Simulation summary

Calculations on TaIrSi [Pnma] with Meep, on r2SCAN yield a dense L/S contrast of the mask of 96.6 % and a mask-induced best-focus difference between two pitches of 5.1 nm.
Calculations on HfTa4As5 [I41] with Meep, on r2SCAN yield a dense L/S contrast of the mask of 94.3 % and a mask-induced best-focus difference between two pitches of 5.1 nm.
Calculations on Hg2Ta3Se6 [P3m1] with Meep, on r2SCAN+rVV10 yield a dense L/S contrast of the mask of 95.3 % and a mask-induced best-focus difference between two pitches of 6.1 nm.
With Meep, on r2SCAN, we obtain for Re3Ni [P63/mmc] a dense L/S contrast of the mask of 91.0 % and a mask-induced best-focus difference between two pitches of 12.1 nm.
With Meep, on r2SCAN, we obtain for AlTa4S8 [F-43m] a dense L/S contrast of the mask of 99.0 % and a mask-induced best-focus difference between two pitches of 8.3 nm.
Calculations on Re2AgB3 [P-3m1] with Meep, on r2SCAN+rVV10 yield a dense L/S contrast of the mask of 96.9 % and a mask-induced best-focus difference between two pitches of 5.6 nm.
With Meep, on r2SCAN, we obtain for Ta2ReB2 [P4/mbm] a dense L/S contrast of the mask of 94.8 % and a mask-induced best-focus difference between two pitches of 6.2 nm.
Calculations on HfZrO2 [P321] with Meep, on r2SCAN yield a dense L/S contrast of the mask of 99.8 % and a mask-induced best-focus difference between two pitches of 6.4 nm.
With Meep, on r2SCAN, we obtain for Rh3AgIn4 [P4/mmm] a dense L/S contrast of the mask of 96.4 % and a mask-induced best-focus difference between two pitches of 6.1 nm.
Calculations on Zr3Ta2Si3O [P63/mcm] with Meep, on r2SCAN yield a dense L/S contrast of the mask of 96.5 % and a mask-induced best-focus difference between two pitches of 5.3 nm.
Calculations on Ta6Nb4O7 [P4/mmm] with Meep, on r2SCAN yield a dense L/S contrast of the mask of 94.9 % and a mask-induced best-focus difference between two pitches of 7.9 nm.
With Meep, on r2SCAN+rVV10, we obtain for HfPtBi [F-43m] a dense L/S contrast of the mask of 91.6 % and a mask-induced best-focus difference between two pitches of 8.0 nm.